indium in the (001) face of silicon with the bromine chemical potential set to Δμ = −0.68 eV by DFT-r2SCAN -> γ 1.03 J m⁻², mean surface stress 0.0473 N/m, absolute chemical potential offset from the nearest phase boundary 0.38 eV, E_segr -1.28 eV